Computed values

HSEsol run on AgMgCl3 (P-31m, #162), ε_biax = +2.4% in the (11-20) plane, all other strains zero finished: calculated E_gap = 4.4 eV
DFT (PBEsol) run on SrO3 (Aea2, #41) finished: bulk modulus = 63 GPa
r2SCAN+rVV10 run on CoFBr (P2_1/m, #11), keeping the CoFCl lattice (remark: without LO-TO splitting) finished: highest-frequency Γ mode without LO–TO splitting = 380 cm⁻¹
HSE06 hybrid DFT run on NiAs-type SnCu (P63/mmc) finished: minimum optical phonon frequency ω_min at the Γ point (imaginary modes negative) = 100.6 cm⁻¹
DFT-LDA run on PbGe7 (P-4m2, #115) finished: mean atomic volume = 24 Å³ per atom
G0W0+BSE run on CuCNTe (R3m) finished: refractive index at λ = 589 nm from the Bethe–Salpeter equation = 2.436
DFT (PBEsol) run on RbK2F3 (Immm) finished: mean high-frequency relative permittivity = 2.028, direction-averaged n(0) = 1.424
HSE06 hybrid DFT run on SnAg2BaS4 (I222, #23) finished: E_form = -0.9 eV per atom
HSE06 hybrid DFT run on IrAlLi2O4 (P2/m, #10) finished: calculated E_g^dir = 3.733 eV
r2SCANh run on LaYCu2O4 (P-3m1) finished: calculated E_gap = 3.7 eV
SG4 run on Al3B3As4Sb2 (P3m1, #156), (0001) biaxial strain, ε = +1.5% (remark: doubtful: the k-mesh, or the interpolation on it, may be too coarse) finished: mean atomic volume = 20 Å³ per atom
PET-OMAD-S (machine-learned potential) run on YHfB4 (Pmmm, #47) finished: mean atomic volume = 11 Å³ per atom
r2SCAN+D3(BJ) run on ZrHf3S5Te3 (P3m1, #156) finished: mean atomic volume = 25 Å³ per atom
HSE06 hybrid DFT run on Ti2AlCu (P4/mmm) finished: mean atomic volume = 15 Å³ per atom
CAM-B3LYP run on Al2GaP3 (C222_1, #20) finished: calculated E_gap = 5.0 eV
optB88-vdW run on AgAl2AsSe2 (I-4m2) finished: Voigt–Reuss–Hill shear modulus = 20.56 GPa, isotropic Young's modulus in the Voigt–Reuss–Hill (VRH) scheme = 55.05 GPa, elastic stiffness c11 = 99.39 GPa, elastic stiffness c12 = 24.30 GPa, elastic stiffness c13 = 45.36 GPa